AuBi2Te [R-3m], (11-20) surface, 8.3 Å film by GGA-PBEsol -> electronic density of states near the Fermi level (within about 0.2 eV) 0.684 states/eV per atom
ZrTe2 (zirconium telluride) [C2/m], (110)-oriented surface, 10.7 Å film by TM (remark: doubtful) -> electronic density of states near the Fermi level (within about 0.2 eV) 0.385 states/eV per atom
Ta4NbGe3 [I4/mcm], (100) surface, 10.1 Å film by HISS -> electronic density of states near the Fermi level (within about 0.2 eV) 0.489 states/eV per atom
HfGe2 (hafnium germanide), (100)-cut slab, about 8 Å thick by GGA-PBEsol -> electronic density of states near the Fermi level (within about 0.2 eV) 0.688 states/eV per atom
Ag3Cu2 [P4mm], (110) surface, 8.1 Å film by HSE06 (remark: doubtful) -> electronic density of states near the Fermi level (within about 0.2 eV) 0.269 states/eV per atom
Nb2Al3 intermetallic [C2/m], (001)-oriented surface, 14.3 Å film by optB86b-vdW -> electronic density of states near the Fermi level (within about 0.2 eV) 0.776 states/eV per atom
LaIrGe2 (lanthanum iridium germanide), (001)-cut slab, about 9 Å thick, with Ni for the outermost Ir by GGA-PBEsol -> electronic density of states near the Fermi level (within about 0.2 eV) 0.535 states/eV per atom
ordered LaAs0.5Sb0.5 [P4/mmm] by GGA-PBEsol -> electronic density of states near the Fermi level (within about 0.2 eV) 0.119 states/eV per atom, arithmetic mean of the Voigt and Reuss shear moduli 35.92 GPa, Hill Young's modulus E_H 90.55 GPa, elastic stiffness constant C11 108.7 GPa, elastic stiffness constant C12 62.74 GPa, elastic stiffness constant C13 17.52 GPa
AgAl5 [P-3m1], (10-10) surface, 12.4 Å film by LDA -> electronic density of states near the Fermi level (within about 0.2 eV) 0.387 states/eV per atom
TaCuZn2 intermetallic [P4mm] by rev-vdW-DF2 -> electronic density of states near the Fermi level (within about 0.2 eV) 0.408 states/eV per atom, Fermi-surface average of v_F 6.385 10⁵ m/s
Hf2TiCrN4 (hafnium titanium chromium nitride) [I-4m2], (100)-oriented surface, 8.8 Å film by GGA-PBEsol -> electronic density of states near the Fermi level (within about 0.2 eV) 0.363 states/eV per atom, spin polarization ratio near the Fermi energy 7.08 %, largest single-site spin moment (m_max) 2.690 μB
Ca2Mg3Au2Ga [Cm], (010) surface, 4.4 Å film by GGA-PBEsol (remark: doubtful) -> electronic density of states near the Fermi level (within about 0.2 eV) 0.755 states/eV per atom